Simulation summary

| crystal | symmetry | method | result |
|---|---|---|---|
| VCuRb2S4 | Fddd | r2SCAN+rVV10 | mean phonon frequency (Rb) 74 cm-1; mean phonon frequency (Cu) 142 cm-1; mean phonon frequency (V) 319 cm-1; mean phonon frequency (S) 237 cm-1 |
| CH3NH3F | R3m | r2SCAN+rVV10 | mean phonon frequency (C) 696 cm-1; mean phonon frequency (H) 1719 cm-1; mean phonon frequency (N) 699 cm-1; mean phonon frequency (F) 195 cm-1 |
| calcium amidoborane | C2 | r2SCAN+rVV10 | mean phonon frequency (Ca) 176 cm-1; mean phonon frequency (B) 654 cm-1; mean phonon frequency (N) 557 cm-1; mean phonon frequency (H) 1496 cm-1 |
| AgHg2InS4 | I-42m | r2SCAN+rVV10 | mean phonon frequency 160 cm-1; Debye temperature of the mean phonon frequency 307 K; widest phonon gap 73 cm-1; zero point energy 29.8 meV/atom; isochoric specific heat at 298 K 0.247 J/(g K) |
| Cs2B6H6 | Fm-3m | r2SCAN meta-GGA | mean phonon frequency (Cs) 54 cm-1; mean phonon frequency (B) 667 cm-1; mean phonon frequency (H) 1287 cm-1 |
| tetragonal iron monosulfide | - | r2SCAN+rVV10 | mean phonon frequency (Fe) 198 cm-1; mean phonon frequency (S) 263 cm-1 |
| ZnBeSe2 | P3m1 | r2SCAN meta-GGA | mean phonon frequency (Zn) 160 cm-1; mean phonon frequency (Be) 419 cm-1; mean phonon frequency (Se) 165 cm-1 |
| Mn2Mg3O8 | Cmce | r2SCAN+U | mean phonon frequency (Mg) 313 cm-1; mean phonon frequency (Mn) 365 cm-1; mean phonon frequency (O) 451 cm-1 |
| Fe2BP3O12 | P63/m | r2SCAN+U | mean phonon frequency (Fe) 251 cm-1; mean phonon frequency (B) 928 cm-1; mean phonon frequency (P) 643 cm-1; mean phonon frequency (O) 531 cm-1 |
| Mo2FeKO8 | C2/c | r2SCAN+U | mean phonon frequency (K) 117 cm-1; mean phonon frequency (Fe) 243 cm-1; mean phonon frequency (Mo) 299 cm-1; mean phonon frequency (O) 425 cm-1 |
| CoZrBr6 | C2/c | r2SCAN+U+rVV10 | mean phonon frequency (Co) 138 cm-1; mean phonon frequency (Zr) 162 cm-1; mean phonon frequency (Br) 113 cm-1 |
| Ca3MgTe4 | P4/mmm | r2SCAN+rVV10 | mean phonon frequency (Ca) 167 cm-1; mean phonon frequency (Mg) 123 cm-1; mean phonon frequency (Te) 91 cm-1 |
| diindium sulfide | P31m | r2SCAN+rVV10 | mean phonon frequency (In) 72 cm-1; mean phonon frequency (S) 157 cm-1 |
| SrGe2O5 | C2/c | r2SCAN meta-GGA | mean phonon frequency (Sr) 154 cm-1; mean phonon frequency (Ge) 284 cm-1; mean phonon frequency (O) 472 cm-1 |
| W3Ta | P2/m | r2SCAN meta-GGA | mean phonon frequency (Ta) 167 cm-1; mean phonon frequency (W) 161 cm-1 |
| α-iron(II) sulphate | - | r2SCAN+U | mean phonon frequency (Fe) 191 cm-1; mean phonon frequency (S) 691 cm-1; mean phonon frequency (O) 520 cm-1 |